tetragonal Zr5GaSn2 in I4/mcm, (101)-oriented surface, thickness t = 12.2 Å
functional: BLYP
remark: doubtful: it includes the strain energy of another functional's geometry
surface formation energy: 1.20 J m⁻²

MnPd4Cu4 in I4/mmm
functional: r²SCAN
net magnetic moment μ: 0.50 Bohr magnetons per atom

triclinic ordered PtS0.75Se0.75Te0.5 in P1, Ga dopant on a Pt site (GaPt) (next to 5 S and 1 Se), on 1 of 8 sublattice sites
functional: mBEEF
density of states N(E) averaged over approximately EF ± 0.4 eV: 0.231 states/eV per atom

tetragonal La2Ir2Pt2P3 in I-4m2
functional: GGA-PBEsol
remark: without LO-TO splitting
top zone-centre optical mode: 448 cm⁻¹

monoclinic ScIn2Al3N6 in Cm, neutral Al-on-In antisite defect (AlIn) (site 1 of 2), 36-atom simulation cell
functional: r²SCAN
average outward displacement of the defect's nearest neighbors: -0.206 Å
maximum atomic displacement in the host lattice: 0.218 Å

tetragonal Ca4LaSe5 in I4/mmm, (100)-oriented surface, thickness t = 8.3 Å
functional: r²SCAN
mean NN distance: 2.885 Å
slab thickness between the outermost nuclei: 6.480 Å
closest atom–atom distance: 2.824 Å

rhombohedral MgSn2 in R32
functional: N12-SX
remark: doubtful
density of states N(E) averaged over approximately EF ± 0.4 eV: 0.358 states/eV per atom

Mg7In in Fm-3m, Sn substituting for In, 1 in 8
functional: optB88-vdW
density of states N(E) averaged over approximately EF ± 0.4 eV: 0.390 states/eV per atom

rock-salt ScN in Fm-3m, Pd substituting for Sc, 1 in 16
functional: PET-OMat-S+D3(BJ) (machine-learned potential)
substitution energy E_sub: 6.14 eV

EuNiGe3 in I4mm
functional: r²SCAN
density of states N(E) averaged over approximately EF ± 0.4 eV: 0.929 states/eV per atom
spin polarization near the Fermi level: 67.41 %
maximum spin magnetic moment on a single atom: 6.797 μB

MgCdZnO3 in P63mc, neutral Zn-on-Cd antisite, 48-atom cell
functional: RS-DDH
theoretical largest gap near EF: 2.727 eV
theoretical energy gap between occupied and unoccupied states: 2.727 eV

hexagonal Ti4SiC2Sb in P-6m2, (11-20)-oriented surface, thickness t = 7.8 Å
functional: r²SCAN
surface formation energy: 1.90 J m⁻²